Simulation summary

Al2 Ca2 Ga4 Mg1 Zn1 (C222) by PBEsol -> bulk modulus 62 GPa
As1 Ga3 In2 P4 (R3m) by PET-OMat-S (machine-learned potential) -> bulk modulus 63 GPa
intermetallic CaGa3Al (I4mm) by SevenNet-0 (machine-learned potential) -> bulk modulus 49 GPa
CaYPt4In2 (P-6m2) by PET-OMat-S (machine-learned potential) -> bulk modulus 95 GPa
ordered In0.5Al0.5S (C2/c) by SG4 -> bulk modulus 24 GPa
RbPbTlBr6 (P312) by PET-OMAD-S (machine-learned potential) -> bulk modulus 12 GPa
intermetallic ZrMg2Ga (I4/mmm) by PET-OMAD-S (machine-learned potential) -> bulk modulus 59 GPa
Cd1 Ge1 In2 Sb4 (I-42m) by r²SCAN -> bulk modulus 45 GPa
potassium lithium tin sulfide KLiSnS2 (C2/m) by PBEsol -> bulk modulus 17 GPa
FeBi2 (I4/mcm) by r²SCAN -> bulk modulus 67 GPa
lithium barium zirconium sulfide Li2Ba2ZrS5 (C2/m) by PET-MAD-S 1.6 (machine-learned potential) -> bulk modulus 45 GPa
Au by PBEsol -> bulk modulus 175 GPa [experiment: bulk modulus 180 GPa (fcc)]
intermetallic MnCo2 (Fd-3m) by PBEsol -> bulk modulus 184 GPa
YRh4CuGa2 (P4/mmm) by PBEsol -> bulk modulus 183 GPa
indium gallium aluminum phosphide In2Ga2AlP5 (Imm2) by PBEsol -> bulk modulus 77 GPa
zirconium titanium molybdenum nitride Zr4TiMoN6 (P3m1) by SevenNet-0 (machine-learned potential) -> bulk modulus 240 GPa
intermetallic V2Pb (I4/mmm) by HSE06 -> bulk modulus 150 GPa
Cd4 S2 Se1 Te1 (I-42m) by Stillinger-Weber (force field) -> bulk modulus 54 GPa
tantalum titanium vanadium silicide Ta2TiVSi4 (Pmm2) by PBEsol -> bulk modulus 178 GPa
intermetallic Co3Pt6Ni2Pd (P-1) by PBEsol -> bulk modulus 252 GPa
barium strontium cadmium telluride BaSr2CdTe4 (P2/m) by MACE-MPA-0 (machine-learned potential) -> bulk modulus 33 GPa
yttrium indium sulfide YInS3 (Cmc21) by HSE06+D3(BJ) -> bulk modulus 42 GPa
Bi2 P1 Sb1 Y4 (P2/m) by PET-MAD-S 1.6 (machine-learned potential) -> bulk modulus 58 GPa
potassium lithium arsenide KLi2As (R3m) by PBEsol -> bulk modulus 21 GPa
intermetallic Ni9Fe2Sn (Immm) by PBEsol -> bulk modulus 208 GPa
As1 P2 Sb1 Si2 Zn2 (P1) by PBEsol -> bulk modulus 77 GPa
magnesium indium oxide Mg2In2O5 (R3m) by PBEsol -> bulk modulus 136 GPa
MgNbIrZn (F-43m) by PBEsol -> bulk modulus 169 GPa
titanium tantalum nitride Ti2Ta4N3 (Cm) by PET-OMAD-S (machine-learned potential) -> bulk modulus 238 GPa
In4 N3 P1 (Cm) by PET-OMAD-S (machine-learned potential) -> bulk modulus 104 GPa
strontium lead copper phosphide SrPbCu2P2 (P-3m1) by PET-OMat-S (machine-learned potential) -> bulk modulus 68 GPa
intermetallic Ta2Nb2Pt (Cm) by PBEsol -> bulk modulus 218 GPa